Calculated properties

Within MACE-MPA-0+D3(BJ) (machine-learned potential), InGaB2As2P2 (P1) is found to have a ΔH_mix relative to InGaB2As4 (Cm) and InGaB2P4 (Cm) of 7.111 meV per atom.
Ta2ZnCl6 (C2/m, monoclinic) was studied in r²SCAN+D3(BJ) (remark: doubtful: the average over energy may be far from the value at the Fermi level itself, and can even change the other way), where its electronic DOS in a window of about ±0.4 eV centered on the Fermi energy equals 0.218 states/eV per atom.
Within r²SCAN, Mn3Co2Te6 (R-3, rhombohedral) (remark: doubtful) is found to have a formation enthalpy of -0.32 eV/atom.
Within PET-OMat-S (machine-learned potential), V_Zr^× in Hf3Zr3GaBi2 (P-62m, hexagonal) (27-atom host supercell, chemical potentials taken from the elemental phases) is found to have a ΔEf of 2.27 eV.
Bi_Hf in B1 HfC (1 out of 16) was studied in GGA-PBEsol, where its electronic DOS in a window of about ±0.4 eV centered on the Fermi energy equals 0.224 states/eV per atom.
V_Fe^× in UFe3B2 (P6/mmm, hexagonal) (36-atom host supercell, chemical potentials taken from the elemental phases) was studied in HSE (remark: doubtful: it includes the strain energy of another functional's geometry), where its ΔEf equals 1.87 eV.
the ScTi4In5(1 1 0) surface (P4/mmm, tetragonal) (d_slab = 8.5 Å) was studied in r²SCAN+D3(BJ), where its electronic DOS in a window of about ±0.2 eV centered on the Fermi energy equals 0.539 states/eV per atom.
the ScNi3Ga2(10-10) surface (P63/mmc, hexagonal) (d_slab = 10.5 Å) was studied in HSE (remark: doubtful: it includes the strain energy of another functional's geometry), where its E_surf equals 2.02 J/m^2.
Within GGA-PBEsol, the LaNi4In6(1 0 0) surface (I-42m, tetragonal) (d_slab = 10.0 Å) is found to have a computed bandgap of 0.00 eV.
Within PET-OMat-S (machine-learned potential), the (100) surface of InGa2P3 (C2/m) (17.9 Å film) is found to have an E_surf of 0.65 J/m^2.
Within optB86b-vdW, Lu substituting for Sc (next to 1 In, 12 Ni and 3 Sc) in Sc3Ni8In (P3m1) (16.7% Lu) is found to have an electronic DOS in a window of about ±0.4 eV centered on the Fermi energy of 0.838 states/eV per atom.
Within HSE06+D3, an ultrathin sheet of ScAgP2Se6 (P-31c, trigonal) (4 layers thick) (remark: doubtful: the cell may not be fully relaxed) is found to have a computed bandgap of 2.61 eV.